Within scalar-relativistic r2SCAN, a free pair of neutral magnesium and niobium atoms (lowest state identified, spin-unrestricted SCF) (remark: spin-contaminated, so the true ground state's may differ) is found to have a net number of unpaired electrons at 1.4 Å of 3, a net number of unpaired electrons at 1.6 Å of 5, a net number of unpaired electrons at 1.8 Å of 5, a net number of unpaired electrons at 2 Å of 5, a net number of unpaired electrons at 2.2 Å of 5 and a net number of unpaired electrons at 2.4 Å of 5.